DFT results

compound; space group; case; functional; remark; result
amorphous InGaZnO4 (cooled at 3 K/ps); -; "In atom (bonded to 6 O; 1.90 Å from the defect) at an O vacancy (charge +2; the missing O was bonded to 3 In; nearest metals In at 1.9 Å, In at 2.3 Å, In at 2.3 Å, Ga at 3.0 Å and Ga at 3.5 Å)"; LAK on r2SCAN geometries; "such values missed their lab check, which had only other elements; a learned potential made the glass"; indium-115 quadrupolar coupling C_Q 155 MHz
interstitial H near the interface of Hf0.5Zr0.5O2/SiO2 on Si(001); -; d = 6.5 Å into Si from interface 1, upper SiO2/Si(001) face, 2-fold Si coordination for q = +1, 1-fold for q = -1; r2SCAN; "one site in one model; shallow levels aren't counted; its depth differs with its charge"; "charge state of lowest formation energy with E_F at the silicon valence band edge 1 e; stable charge state at the Si CBM -1 e"
In2O3 with an amorphous structure; -; "In atom (with a share of the trapped electrons; neighbours O at 2.10, 2.11, 2.21 and 2.32 Å; nearest metal In at 2.96 Å; 1.51 Å from the defect) at an O vacancy (charge 0; the missing O was bonded to 3 In; nearest metals In at 1.5 Å, In at 2.0 Å, In at 2.3 Å, In at 3.4 Å and In at 3.6 Å)"; HSE06 on r2SCAN geometries; "such values missed their lab check, which had only other elements; a learned potential made the glass; it may ionize in a larger cell"; "indium-115 quadrupolar coupling C_Q 159 MHz; EFG asymmetry parameter η 0.30"
unsupported 5-cation-layer Hf0.5Zr0.5O2 (111) slab cleaved from the monoclinic P21/c phase; -; ordering: alternating Hf/Zr planes, added O (as peroxide): 4 per face per cell, cell area: 49 Å²; r2SCAN+rVV10; not checked against measurements; "E_surf (mean of both faces, relative to the crystal and free O2 at 0 K) 2.19 J/m2; formation energy relative to monoclinic P21/c bulk and gas-phase O2 at 0 K 669.5 meV per cation; adsorption energy per O atom as peroxide, relative to the bare film and O2 (negative if favorable) 0.417 eV; size of the vacuum-level shift from one face to the other 0.14 eV; change in ionization potential relative to the bare film (from the bulk VBM, averaged over both surfaces) 1.05 eV"
low-cristobalite SiO2 (101) facet terminated by single silanols at 4.9/nm²; -; "C atom (in C9H22N3, which has no bond to the surface; bonded to 3 H and N; one of 2 alike) of reacted N,N'-diisopropyl-N'',N''-dimethylguanidine (turned into C9H22N3 (with H from the slab, with no bond to the surface)), areal coverage of 0.61 per square nanometer"; r2SCAN ΔSCF on r2SCAN+rVV10 geometries; "its lab check passed, but had no case like this; other products may be lower"; C 1s BE (vs. E_vac of the adsorbate-free surface, one-point calibration to experiment) 291.71 eV
Lu5Ge3C; P63/mcm; r2SCAN structure; PBEsol + Boltzmann transport with a constant mean free path; "the same calculation in r2SCAN missed its lab check; so anisotropic that a polycrystal's value can lie far from the mean"; "n_H(295 K) from the magnitude of the mean Hall coefficient 1.38 ×10²² cm⁻³; Hall-effect mobility at 295 K per nm of carrier mean free path 1.80 cm² V⁻¹ s⁻¹"
CH3CNHCH3 adsorbed on Ni-terminated δ-Ni2Si(100) (axes b < a < c); -; -; rev-vdW-DF2; -; "q_Bader(ads) 0.11 e; work function change upon adsorption at one adsorbate per 1.05 nm² -1.30 eV; wavenumber of the stiffest harmonic adsorbate mode 3347 cm-1"
the reaction CCCO* → C2* + CO* on Ru(10-15); -; -; rev-vdW-DF2; not checked against measurements; ΔE of reaction with adsorbates at infinite separation -1.02 eV
gaseous AlMe2(CH2SiMe3); -; name: dimethyl(trimethylsilylmethyl)aluminium; ωB97M-V//ωB97X-D3(BJ); the ion is at best metastable; "weight of Al-centered 3p orbitals in the relaxed anion's excess-electron orbital 59 %; weight of Al-centered 3s orbitals in the relaxed anion's excess-electron orbital 13 %; weight of H-centered 1s orbitals in the relaxed anion's excess-electron orbital 7 %; weight of C-centered 2p orbitals in the relaxed anion's excess-electron orbital 4 %; portion of the geometry-optimised anion's extra-electron orbital falling outside the shells occupied in the free atoms 11 %; rms radius of the added electron's orbital at the anion equilibrium geometry 2.6 Å"
the gas-phase dissociative ionization e⁻ + SeS → Se + S⁺ + 2 e⁻; -; -; B2GP-PLYP-D3(BJ)//ωB97X-D3(BJ); not checked against measurements; minimum energy thermochemically required for the reaction at 0 K 14.03 eV
amorphous oxide of In and Zn in the atomic ratio 1:3; -; O atom (neighbours Zn at 1.97 Å (which has 4 O), Zn at 2.00 Å (4 O), Zn at 2.02 Å (5 O), In at 2.11 Å (6 O)), no defects, quench #1; r2SCAN ΔSCF; "not checked against measurements; a learned potential made the glass"; O 1s binding energy relative to the average for oxygen in the defect-free film 0.07 eV
bare W(110) substrate; -; ordered monolayer of the alkyne C14H26 (R-C≡CH → RCC* + ½ H2, R = dodecyl), molecules packed at 3.54 per nm², 1 to a cell; BEEF-vdW on rev-vdW-DF2 geometries; not checked against measurements; "SAM formation energy per molecule vs the unfunctionalized surface and gas-phase precursor (negative if exothermic) -4.18 eV; WF of the uncoated surface 5.06 eV"
amorphous HfO2 with 6.7 OH per nm²; -; "reaction C2H5O* + H* → EtOH at a full inhibitor layer of ethanol (bound by EtOH + OH* → C2H5O* + H2O; 5.9 per nm²), 1.19 nm² cell"; transition-state theory on r2SCAN+rVV10; "this method missed its lab check on layers' densities and losses; one patch of a glass that a learned potential made; the loss may only thin the layer"; "log10 of the net turnover frequency in s⁻¹ at 150 °C, neglecting competing reactions 5.6; log10 of the net turnover frequency in s⁻¹ at 250 °C, neglecting competing reactions 8.0; log10 of the net turnover frequency in s⁻¹ at 350 °C, neglecting competing reactions 9.4; log10 of the net turnover frequency in s⁻¹ at 450 °C, neglecting competing reactions 10.2"
gaseous YMeCl; -; name: chloro(methyl)yttrium; ωB97M-V//ωB97X-D3(BJ); not checked against measurements; adiabatic ionization energy 6.11 eV
the Σ39 (111) twist grain boundary in fcc Rh; -; -; PBEsol + Landauer transport; the same calculation in r2SCAN missed its lab check; "ASR (area-specific resistance) 0.297 fΩ m²; R̄ 39.5 %; G/A (Landauer) 1.329 ×10¹⁵ S/m²"
Co (cobalt); P63/mmc; (0001) cleavage with Y replacing Co atoms at the fracture plane, 4.78 Y atoms/nm² (1 per 4 primitive surface cells), charge-neutral supercell, cleaved between atomic layers 1.98 Å apart; r2SCAN on rescaled PBEsol geometries; not checked against measurements; "rigid ΔW_sep per Y atom (doped minus pure crystal) -0.82 eV; critical cleavage stress σ_c for rigid separation, estimated at the PBEsol peak-stress opening 26.7 GPa; relative change in maximum cleavage stress compared with the pristine crystal, estimated at the PBEsol peak-stress separation -23.2 %"
adsorbate-free Ir(111); -; "surface Ir atom (bonded to 9 Ir, and to N of the adsorbate; 0.1 Å above the adsorbate-free surface's top heavy atom; one of 2 alike) beside reacted SiH(NMe2)3 (split into C6H18N3Si (on Ir) and H (on Ir)), areal coverage of 0.98 per square nanometer"; r2SCAN ΔSCF on r2SCAN+rVV10 geometries; "its lab check passed, but had no case like this; other products may be lower"; "BE(Ir 4f7/2) relative to the Fermi edge with single-line experimental calibration 60.68 eV; XPS chemical shift of Ir 4f7/2 from the substrate component -0.12 eV; Ir 4f7/2 BE shift from the substrate line (initial-state part only) -0.22 eV; Ir 4f7/2 XPS shift due to final-state effects, measured from the substrate's own peak 0.10 eV"
MoO2(C2H5)Br adsorbate on Mo(110); -; -; RPBE//rev-vdW-DF2; the same calculation in rev-vdW-DF2 missed its lab check; formation energy referenced to solid Mo and gas-phase HBr, CH4, H2O and H2 -1.08 eV
clean (001) surface of monoclinic WO3; -; ordered monolayer of the sulfonic acid C18H38O3S (R-SO3H → RSO3* + H*, R = octadecyl, H* on a surface anion), molecules packed at 1.84 per nm², 1 to a cell; rev-vdW-DF2; "this kind of calculation missed its lab check; protons moved, so the layer isn't quite the equation's product"; adlayer thickness from the outermost atom of the uncoated surface to that of the adsorbates, disregarding hydrogen 9.0 Å
hydroxylated wurtzite ZnO(0001), with 5.6 bridging OH per nm²; -; "surface Zn atom (bonded to 5 O; 1.2 Å below the adsorbate-free surface's top heavy atom; one of 2 alike) beside reacted EtSH (split into C2H5S (on Zn) and H (on O)), coverage 0.92 per nm²"; r2SCAN+rVV10; "the slab has an unscreened polarization field; other products may be lower"; "shortest Zn–O bond length 1.99 Å; longest Zn–O bond 2.18 Å"
rupture of the silicon–oxygen bond of the low-k organosilicate model compound Si(OSiH3)(CH3)2-OSiH3 by H3PO4 in an aqueous medium; -; direct reaction in 1 M etchant without forming an adduct, 3 extra explicit solvent waters; LC-ωPBE-D3(BJ)/SMD//B3LYP-D4; this method missed its lab check; "Gibbs free energy of activation ΔG‡ at 25 °C for the greatest climb from the reactants or any previously reached minimum 91.7 kJ/mol; log10(k_Eyring/s⁻¹) per bond at 25 °C with 1 mol/L etchant -3.3"
the reaction CH3CH* → CH3* + CH* on Al/Rh-terminated RhAl(110); -; -; rev-vdW-DF2; not checked against measurements; ΔE of reaction with adsorbates at infinite separation 0.44 eV
hydroxylated ZrO2(-111) in the monoclinic phase, with 4.5 bridging OH/nm²; -; "reaction O-H* + HfCl4 → O-HfCl3* + HCl at a full inhibitor layer of butanethiol (bound by BuSH + OH* → C4H9S* + H2O; 3.0 per nm²), simulation cell cross-section 1.33 nm²"; ωB97M-V//r2SCAN+rVV10; "not checked against measurements; from a constrained structure, not a true saddle; the products lie above the transition state"; "apparent activation energy relative to the separated reactants -1.52 eV; transition-state destabilization by the inhibitor (positive if raised), inhibited minus uninhibited surface at their respective best sites 0.89 eV"
ZnO (wurtzite), Ca content 25% of cation sites; -; (0001) film, biaxial strain ε = -1%, one quasi-random cation arrangement in a Zn36Ca12O48 cell; r2SCAN+rVV10; this method missed its lab check; "in-plane optical dielectric constant (perpendicular to c) 3.92; electronic dielectric constant along [0001] 3.97"